Calculated properties

β-silicon nitride, silicon–boron complex (Si_N–B_Si), at the N site with 3 Si neighbors (average distance 1.73 Å), spin moment 1 μB in the +1 charge state and 0 μB in the 0 charge state by HISS + one-dimensional multiphonon theory with HSE06 coupling (remark: the same atoms are lower as another defect; from an extrapolated curve; such values missed their lab check badly, and real capture can be far faster) -> direct multiphonon hole capture cross-section at 300 K, charge state 0 2e-18 cm²
4H-silicon carbide [P6₃mc], aluminum replacing carbon, C(k) site, total magnetization 1 μ_B (q = +4) and 2 μ_B (q = +3) by HISS + one-dimensional multiphonon theory with HSE06 coupling (remark: it has rearranged away from the named sites; the spin is unsure; one vibration describes it poorly; an unsure charge correction; the repulsion is overstated; such values missed their lab check badly, and real capture can be far faster) -> direct multiphonon hole capture cross-section at 300 K, charge state +3 4.1e-23 cm²